crystal & space group & theory & result \\
\hline
Na2TlHgF8 & P-1 & DFT-r2SCAN & mean net atomic charge of Na from Bader analysis 0.91 e; mean net atomic charge of Tl from Bader analysis 1.95 e; mean net atomic charge of Hg from Bader analysis 1.62 e; mean net atomic charge of F from Bader analysis -0.67 e \\
Ba2 Cr1 Se4 & Pnma, no. 62 & r²SCAN+rVV10 & mean net atomic charge of Ba from Bader analysis 1.48 e; mean net atomic charge of Cr from Bader analysis 1.17 e; mean net atomic charge of Se from Bader analysis -1.03 e \\
Fe3 V5 & P4/mmm, no. 123 & DFT-r2SCAN & mean net atomic charge of V from Bader analysis 0.51 e; mean net atomic charge of Fe from Bader analysis -0.85 e \\
Sr3In3Al2 & Cmcm & DFT-r2SCAN & mean net atomic charge of Sr from Bader analysis 1.31 e; mean net atomic charge of In from Bader analysis -1.20 e; mean net atomic charge of Al from Bader analysis -0.17 e \\
H1 Ir1 La1 P1 & P4/nmm, no. 129 & DFT-r2SCAN & mean net atomic charge of La from Bader analysis 1.64 e; mean net atomic charge of Ir from Bader analysis -0.48 e; mean net atomic charge of P from Bader analysis -0.47 e; mean net atomic charge of H from Bader analysis -0.70 e \\
Ca1 Sr4 Te8 Y3 & R-3m, no. 166 & r²SCAN+rVV10 & mean net atomic charge of Sr from Bader analysis 1.41 e; mean net atomic charge of Ca from Bader analysis 1.43 e; mean net atomic charge of Y from Bader analysis 1.73 e; mean net atomic charge of Te from Bader analysis -1.53 e \\
La3Ag4Au2 & C2/m & DFT-r2SCAN & mean net atomic charge of La from Bader analysis 1.54 e; mean net atomic charge of Ag from Bader analysis -0.60 e; mean net atomic charge of Au from Bader analysis -1.11 e \\
O1 Se1 U1 & P4/nmm, no. 129 & DFT-r2SCAN & mean net atomic charge of U from Bader analysis 2.32 e; mean net atomic charge of O from Bader analysis -1.29 e; mean net atomic charge of Se from Bader analysis -1.03 e \\
LiNpI6 & P-31m & r²SCAN+rVV10 & mean net atomic charge of Li from Bader analysis 0.90 e; mean net atomic charge of Np from Bader analysis 1.84 e; mean net atomic charge of I from Bader analysis -0.46 e \\
C5 Hf4 Ta1 & R-3m, no. 166 & DFT-r2SCAN & mean net atomic charge of Hf from Bader analysis 2.06 e; mean net atomic charge of Ta from Bader analysis 2.05 e; mean net atomic charge of C from Bader analysis -2.06 e \\
Ba1 Bi2 In3 & C2/m, no. 12 & r²SCAN+rVV10 & mean net atomic charge of Ba from Bader analysis 1.22 e; mean net atomic charge of In from Bader analysis 0.07 e; mean net atomic charge of Bi from Bader analysis -0.72 e \\
O2 Te4 V3 & C2/m, no. 12 & r²SCAN+rVV10 & mean net atomic charge of V from Bader analysis 1.49 e; mean net atomic charge of O from Bader analysis -1.15 e; mean net atomic charge of Te from Bader analysis -0.54 e \\
La2Br5Cl & Pm & r²SCAN+rVV10 & mean net atomic charge of La from Bader analysis 2.04 e; mean net atomic charge of Br from Bader analysis -0.67 e; mean net atomic charge of Cl from Bader analysis -0.73 e \\
Ba2 Te6 Y3 & C2/m, no. 12 & r²SCAN+rVV10 & mean net atomic charge of Ba from Bader analysis 1.35 e; mean net atomic charge of Y from Bader analysis 1.82 e; mean net atomic charge of Te from Bader analysis -1.36 e \\
Ca1 O4 Sr3 & Cmmm, no. 65 & DFT-r2SCAN & mean net atomic charge of Sr from Bader analysis 1.52 e; mean net atomic charge of Ca from Bader analysis 1.55 e; mean net atomic charge of O from Bader analysis -1.53 e \\
Na2UTe3 & C2/m & r²SCAN+rVV10 & mean net atomic charge of Na from Bader analysis 0.85 e; mean net atomic charge of U from Bader analysis 1.78 e; mean net atomic charge of Te from Bader analysis -1.16 e \\